Task: estimate the r2SCAN result for an interstitial Sr in fluorinated silica glass (SiOF) containing 7% F (charge 0, mean over cells' lowest sites) (remark: this method missed its lab check; the glass is a bond-switching model).
Answer: distance between Sr and the closest atom 2.23 Å